crystal	symmetry	system	method	result
Mn3Cu2Mg3 intermetallic	Immm, No. 71	-	DFT (PBEsol)	formation energy 0.27 eV/atom
NiPd2Fe intermetallic	P4/mmm, No. 123	(001)-plane biaxial strain: +2%, cell clamped out of plane	MVS	net magnetic moment 1.19 μB/atom
Cd2S2SeSn	I4mm, No. 107	(110) plane strained biaxially by -0.75%	r2SCAN meta-GGA	volume 22.4 Å³/atom
GeHf3Si2Zr3	P-62m, No. 189	(11-20) plane strained biaxially by +1.5%	r2SCAN meta-GGA	lattice constant a 7.444 Å; lattice constant c 3.789 Å; density 8.680 g/cm³; mean distance to the nearest neighbour 2.788 Å; shortest distance from Si to its first shell of neighbours 2.759 Å; longest distance from Si to its first shell of neighbours 2.967 Å
Se3Te2	Cc, No. 9	-	HSE06+D3(BJ)	mean electron effective mass 0.40 m_e
calcium aluminum selenide (Ca2Al2Se5)	P-3m1, No. 164	-	PET-MAD-S 1.6+D3(BJ) (machine-learned potential)	volume 25.6 Å³/atom
tungsten zinc carbide (W2ZnC)	R-3m, No. 166	-	HSEsol+SOC	density of states within about 0.2 eV of the Fermi level 0.328 states/eV per atom; mean Fermi velocity 4.250 10⁵ m/s
Cl4Cs2I2Nb	I4/mmm, No. 139	-	r2SCAN meta-GGA	volume 35.9 Å³/atom